Calculated properties

Crystal & Case & Functional & Remark & Result \\
\hline
clean β-Si₃N₄ (0001) surface after reconstruction & one impact of a neutral 50 eV Ar atom, incident at 75° from the normal, on a line that passes 0.98 Å from N at the top and 1.38 Å from Si 0.6 Å below the top, slab at 0 K & r2SCAN molecular dynamics & not checked against measurements; one trajectory, not a mean & reflected Ar kinetic energy 37.64 eV; ratio of outgoing to incoming kinetic energy for scattered argon 75.3 %; final polar angle of the scattered Ar atom relative to the surface normal 75 °; angular deflection of the scattered argon from its initial direction 31 ° \\
GaN(0001) with 75% of a monolayer of Cl, counted per top Ga atom & one impact of a neutral 15 eV Ar atom, incidence 0° from the normal, target 0.1 Å from the outermost atom, Cl, straight path 0.13 Å from Cl elevated 2.1 Å above the top and 0.40 Å from Ga at the top, T_slab = 0 K & RPBE molecular dynamics & not checked against measurements; one trajectory, not a mean & reflected Ar kinetic energy 1.97 eV; ratio of outgoing to incoming kinetic energy for scattered argon 13.1 % \\
bare W(110) & one impact of a neutral 50 eV Ar atom, incident at 75° from the normal, on a line that passes 1.79 Å from W at the top and 1.24 Å from W at the top, slab at 0 K & r2SCAN molecular dynamics & the error in the total energy is over a tenth of the energy lost; one trajectory, not a mean & reflected Ar kinetic energy 49.14 eV; ratio of outgoing to incoming kinetic energy for scattered argon 98.3 % \\